[DFT (r2SCAN)] Co6B (space group P2/c): largest atom-resolved magnetic moment = 2.01 μ_B, saturation magnetization = 1.69 T, modulus of the electron spin polarization P(EF) = 57 %, FM stabilisation energy against the most favourable competing order = 6 meV per magnetic atom
[DFT (r2SCAN)] Mn3O2Se (space group C2/c, No. 15): density = 4.87 g/cc, energy above the convex hull of competing phases = 78 meV per atom, E_coh per atom = 4.49 eV per atom